Calculated properties

CuHg2InSe4 (Cm)
functional: r2SCAN+rVV10
closest Cu–Se contact distance: 2.41 Å
closest Hg–Se contact distance: 2.59 Å
closest In–Se contact distance: 2.59 Å

φ-AgIn2
functional: r2SCAN meta-GGA
Ag–Ag nearest-neighbor distance: 2.83 Å
closest Ag–In contact distance: 2.97 Å

SnH2F4 (Cc)
functional: r2SCAN+rVV10
closest H–F contact distance: 1.03 Å
closest Sn–F contact distance: 2.08 Å

BiInSe3 (Pnma)
functional: r2SCAN+rVV10
closest In–Se contact distance: 2.68 Å
closest Bi–Se contact distance: 2.77 Å

NpAsSe (P21/m)
functional: r2SCAN meta-GGA
As–As nearest-neighbor distance: 2.60 Å
closest Np–Se contact distance: 2.95 Å

Sc6WO12 (R-3)
functional: r2SCAN meta-GGA
closest W–O contact distance: 1.92 Å
closest Sc–O contact distance: 2.04 Å

TaHSe2 (R3m)
functional: r2SCAN+rVV10
closest Ta–H contact distance: 1.98 Å
closest H–Se contact distance: 2.63 Å
closest Ta–Se contact distance: 2.63 Å

Ba2AuAl (R3m)
functional: r2SCAN+rVV10
closest Au–Al contact distance: 2.65 Å
closest Ba–Al contact distance: 3.45 Å
closest Ba–Au contact distance: 3.46 Å

Ba4PN (P2/m)
functional: r2SCAN+rVV10
closest Ba–N contact distance: 2.78 Å
closest Ba–P contact distance: 3.10 Å

ZnNi2O3(O2) (C2/m)
functional: r2SCAN+U
O–O nearest-neighbor distance: 1.32 Å
closest Ni–O contact distance: 1.91 Å
closest Zn–O contact distance: 1.95 Å

Sr3CaFe4O12 (Amm2)
functional: r2SCAN meta-GGA
closest Fe–O contact distance: 1.89 Å
closest Ca–O contact distance: 2.59 Å
closest Sr–O contact distance: 2.63 Å

Ba2SrGa (Cmcm)
functional: r2SCAN+rVV10
closest Sr–Ga contact distance: 3.27 Å
closest Ba–Ga contact distance: 3.45 Å

Ta3Te4 (C2/m)
functional: r2SCAN meta-GGA
closest Ta–Te contact distance: 2.75 Å

AgMg2InS4 (I-42m)
functional: r2SCAN meta-GGA
closest Mg–S contact distance: 2.45 Å
closest In–S contact distance: 2.47 Å
closest Ag–S contact distance: 2.57 Å

Cr3AsN (I4/mcm)
functional: r2SCAN meta-GGA
closest Cr–N contact distance: 1.98 Å
closest Cr–As contact distance: 2.46 Å

BaAl (P63/mmc)
functional: r2SCAN+rVV10
Al–Al nearest-neighbor distance: 2.64 Å
closest Ba–Al contact distance: 3.59 Å

IrAg2Zn3 (Cmmm)
functional: r2SCAN meta-GGA
closest Ir–Zn contact distance: 2.60 Å
closest Ag–Zn contact distance: 2.65 Å

TiCrC (P-62m)
functional: r2SCAN meta-GGA
closest Cr–C contact distance: 2.11 Å
closest Ti–C contact distance: 2.34 Å

Ba6PdN (C2/m)
functional: r2SCAN+rVV10
closest Ba–N contact distance: 2.76 Å
closest Ba–Pd contact distance: 3.10 Å

NiSnO3 (nickel(II) stannate) (R3c)
functional: r2SCAN+U
closest Sn–O contact distance: 2.03 Å
closest Ni–O contact distance: 2.05 Å

Al4GeO8 (C2/m)
functional: r2SCAN meta-GGA
closest Al–O contact distance: 1.74 Å
closest Ge–O contact distance: 1.84 Å

Zr5C3N2 (R-3m)
functional: r2SCAN meta-GGA
closest Zr–C contact distance: 2.29 Å
closest Zr–N contact distance: 2.34 Å

CdZnTe2 (Cm)
functional: r2SCAN+rVV10
closest Zn–Te contact distance: 2.63 Å
closest Cd–Te contact distance: 2.80 Å

Bi2Te2O5(TeO3)2 (P21/c)
functional: r2SCAN meta-GGA
closest Te–O contact distance: 1.87 Å
closest Bi–O contact distance: 2.20 Å